With DFT (r2SCAN), we obtain for MgRh2Sn2 [P4/mbm, tetragonal] a lightness in the CIE L*a*b* color space of 75, a CIELAB red-green coordinate a* of 0.00, a b* value of 7 and a chroma in the CIE L*a*b* colour space of 7. Calculations on Sc2Pd4Al3 [Cmce, orthorhombic] with DFT (r2SCAN) yield a lightness in the CIE L*a*b* color space of 77, a CIELAB red-green coordinate a* of 1, a b* value of 8 and a chroma in the CIE L*a*b* colour space of 8. With DFT (r2SCAN), we obtain for Ca2Cu3Ga4Si [P-4m2, tetragonal] a lightness in the CIE L*a*b* color space of 77, a CIELAB red-green coordinate a* of 2, a b* value of -2 and a chroma in the CIE L*a*b* colour space of 3. With DFT (r2SCAN), we obtain for Sc4Ir7Ge6 [Im-3m] a lightness in the CIE L*a*b* color space of 77, a CIELAB red-green coordinate a* of -5, a b* value of 1 and a chroma in the CIE L*a*b* colour space of 5. Calculations on Mg6Ir5Zn [Cmmm, orthorhombic] with DFT (r2SCAN) yield a lightness in the CIE L*a*b* color space of 84, a CIELAB red-green coordinate a* of 0.00, a b* value of 5 and a chroma in the CIE L*a*b* colour space of 5. Calculations on ScPd9Sb2 [P4/mmm] with DFT (r2SCAN) yield a lightness in the CIE L*a*b* color space of 82, a CIELAB red-green coordinate a* of -1, a b* value of 2 and a chroma in the CIE L*a*b* colour space of 2. Calculations on Sc4Ru5Sn [P4/mmm] with DFT (r2SCAN) yield a lightness in the CIE L*a*b* color space of 70, a CIELAB red-green coordinate a* of -7, a b* value of -1 and a chroma in the CIE L*a*b* colour space of 7. Calculations on SrCaAgSi3 [Fmmm, orthorhombic] with DFT (r2SCAN) yield a lightness in the CIE L*a*b* color space of 69, a CIELAB red-green coordinate a* of -1, a b* value of -7 and a chroma in the CIE L*a*b* colour space of 7. With DFT (r2SCAN), we obtain for Sr2Rh3Ir [R-3m, rhombohedral] a lightness in the CIE L*a*b* color space of 86, a CIELAB red-green coordinate a* of -3, a b* value of 10 and a chroma in the CIE L*a*b* colour space of 10. With DFT (r2SCAN), we obtain for Hf3PdAl3 [Cmcm, orthorhombic] a lightness in the CIE L*a*b* color space of 75, a CIELAB red-green coordinate a* of 3, a b* value of 3 and a chroma in the CIE L*a*b* colour space of 4. With DFT (r2SCAN), we obtain for Ba2Au6GaSi [Fm-3m, cubic] a lightness in the CIE L*a*b* color space of 64, a CIELAB red-green coordinate a* of 21, a b* value of -4 and a chroma in the CIE L*a*b* colour space of 22. With DFT (r2SCAN), we obtain for Y7Rh2S2 [Imm2, orthorhombic] a lightness in the CIE L*a*b* color space of 70, a CIELAB red-green coordinate a* of 5, a b* value of 5 and a chroma in the CIE L*a*b* colour space of 7. With r2SCAN+rVV10, we obtain for Y4Bi2AsS [P2/m, monoclinic] a lightness in the CIE L*a*b* color space of 65, a CIELAB red-green coordinate a* of 1, a b* value of -5 and a chroma in the CIE L*a*b* colour space of 5. With r2SCAN+rVV10, we obtain for CoRhTe4 [P2/m] a lightness in the CIE L*a*b* color space of 79, a CIELAB red-green coordinate a* of -2, a b* value of 0.00 and a chroma in the CIE L*a*b* colour space of 2. With DFT (r2SCAN), we obtain for Au3Cd [I4/mmm] a lightness in the CIE L*a*b* color space of 87, a CIELAB red-green coordinate a* of 4, a b* value of 14 and a chroma in the CIE L*a*b* colour space of 14. With DFT (r2SCAN), we obtain for Sr2RhPtIn4 [Amm2] a lightness in the CIE L*a*b* color space of 74, a CIELAB red-green coordinate a* of 3, a b* value of -1 and a chroma in the CIE L*a*b* colour space of 3.